| formula | case | method | remark | initial-state In 1s core-level binding energy shift relative to the In average in the defect-free film [eV] | In 1s BE shift (initial state only, same atom, defective minus pristine) [eV] |
|---|---|---|---|---|---|
| amorphous phase of InGaZnO4 (270 K/ps quench) | In atom (bonded to 6 O; 3.97 Å from the defect) at an O vacancy holding one H (charge -1; as H on metal; the missing O was bonded to 2 In and 2 Ga; nearest metals Ga at 2.1 Å, In at 2.4 Å, Ga at 2.4 Å, In at 2.8 Å and In at 3.2 Å) | DFT-r2SCAN | not checked against measurements; a learned potential made the glass; it may ionize in a larger cell; metals trap two of the electrons, and in HSE06 such forms are almost never as stable as charge +1; includes a lasting rearrangement of the glass; without the cell's charged background, about 0.2 eV higher per unit of positive charge; with the core hole its sign may differ | -0.12 | 0.07 |